Computed values

Within TASK on r2SCAN geometries, β-Ga2O3 (C2/m) with Ta on 1.67% of the Ga sites (6.3×10²⁰ cm⁻³) (periodic array of neutral dopants, site beside 6 O, at the undoped r2SCAN lattice, no spin-orbit coupling) (remark: not checked against measurements) is found to have a mean energy of the minority-spin Ta d level in the conduction band (above the valence band edge) of 6.03 eV, a bottom of the minority-spin Ta d level in the conduction band (above the valence band edge) of 5.69 eV, a top of the minority-spin Ta d level in the conduction band (above the valence band edge) of 6.40 eV, a filling of the minority-spin Ta d level in the conduction band of 0.0 % and a share on Ta of the minority-spin Ta d level in the conduction band of 62 %.